At the r2SCAN+rVV10 level, Tl4SnSe3 (I4/mcm, no. 140) shows an electric field gradient (EFG) Vzz at thallium nuclei of -15.4 ×10²¹ V/m², an asymmetry parameter of the electric field gradient at Tl of 0.26, an electric field gradient (EFG) Vzz at tin nuclei of -3.14 ×10²¹ V/m² and an asymmetry parameter of the electric field gradient at Sn of 0.00.
At the r2SCAN+U level, SrEuVO2Br2 (I4mm, no. 107) shows an electric field gradient (EFG) Vzz at strontium nuclei of 3.53 ×10²¹ V/m², an asymmetry parameter of the electric field gradient at Sr of 0.00, a Sr quadrupolar coupling magnitude of 26.0 MHz, a highest Sr NQR frequency of 4.34 MHz, an electric field gradient (EFG) Vzz at europium nuclei of 9.05 ×10²¹ V/m² and an asymmetry parameter of the electric field gradient at Eu of 0.02.
According to DFT (r2SCAN), FeNi2Zn (Pmmm, no. 47) has an electric field gradient (EFG) Vzz at zinc nuclei of 1.51 ×10²¹ V/m², an asymmetry parameter of the electric field gradient at Zn of 0.37, a Zn quadrupolar coupling magnitude of 4.44 MHz and a highest Zn NQR frequency of 1.30 MHz.
According to DFT (r2SCAN), ZrTi3Sb2As2 (P3m1, no. 156) has an electric field gradient (EFG) Vzz at zirconium nuclei of -1.44 ×10²¹ V/m², an asymmetry parameter of the electric field gradient at Zr of 0.00, a Zr quadrupolar coupling magnitude of 6.14 MHz and a highest Zr NQR frequency of 1.84 MHz.